Calculated properties

Co$_{0.63}$B$_{0.19}$Fe$_{0.13}$Cr$_{0.05}$ metallic glass was studied in r2SCAN meta-GGA (remark: a learned potential made the glass), where its harmonic heat capacity (100 K) equals 0.228 J/(g K), its harmonic heat capacity (150 K) equals 0.323 J/(g K), its harmonic heat capacity (200 K) equals 0.380 J/(g K), its harmonic heat capacity (250 K) equals 0.416 J/(g K), its harmonic heat capacity (300 K) equals 0.439 J/(g K) and its harmonic heat capacity (400 K) equals 0.466 J/(g K).